## Bi10PdO9Br10 in P-4
r²SCAN+rVV10 results
ΔEf: -1.12 eV/atom

## TaMo5HTe6Se2 in P31
r2SCAN results
ΔEf: -0.38 eV/atom

## Nb2O5 in I-4
HSE06 results
ΔEf: -2.75 eV/atom
observed: Nb2O5 (high-temperature form, P2/m): formation enthalpy = -2.812 eV/atom (298 K)

## AtCu16Ga15S15Se16Zn in #1
r²SCANh results
ΔEf: -0.67 eV/atom

## BeBi2O9TaV in #8
r²SCAN+rVV10 results
ΔEf: -2.30 eV/atom

## Y6Cu23 in Fm-3m
r2SCAN results
ΔEf: -0.18 eV/atom

## InNbMoO7 in P21/m
r²SCAN+rVV10 results
ΔEf: -2.25 eV/atom

## AlLu2Ru in #123
r2SCAN results
ΔEf: -0.51 eV/atom

## Ba2BiInS5 in #62
r²SCAN+rVV10 results
ΔEf: -1.47 eV/atom

## Y2Pt in Pnma
r2SCAN results
ΔEf: -1.00 eV/atom

## h-BN-type ZnO in P63/mmc
HSE06 results
ΔEf: -1.48 eV/atom
observed: ZnO (hexagonal, P63mc): formation enthalpy = -350.5 kJ/mol (298 K)

## HfIn2Ru2 in #139
r2SCAN results
ΔEf: -0.37 eV/atom

## Al7As5S3 in #26
r²SCAN+rVV10 results
ΔEf: -0.80 eV/atom

## As5Ir7Se9Te2 in #1
r²SCAN+rVV10 results
ΔEf: -0.48 eV/atom

## Y4Rh3 in I-43d
revTPSS results
ΔEf: -0.60 eV/atom

## CGe2IrTa3 in #227
r2SCAN results
ΔEf: -0.52 eV/atom

## Mo4Nb2PbS12 in #58
r²SCAN+rVV10 results
ΔEf: -1.05 eV/atom

## S14V7Y in #147
r2SCAN results
ΔEf: -1.24 eV/atom

## Ca6GeLa14O42Sn7 in #146
HSE06 results
ΔEf: -2.82 eV/atom

## AgCuS3Si in #9
HSE06 results
ΔEf: -0.52 eV/atom

## Co2Fe3Ge3 in #63
r2SCAN results
ΔEf: 0.04 eV/atom

## α-Al2BaGe2
r²SCAN+rVV10 results
ΔEf: -0.51 eV/atom

## Ca4GeHfO8 in #11
r2SCAN results
ΔEf: -3.11 eV/atom

## CuPtZn2 in #139
r2SCAN results
ΔEf: -0.40 eV/atom